BaAuInSb (Cmcm, no. 63)
functional: r2SCAN+rVV10
mean atomic volume: 28.9 A^3/atom

LiHg(BF4)F2 (P1)
functional: r²SCAN
mean atomic volume: 13.9 A^3/atom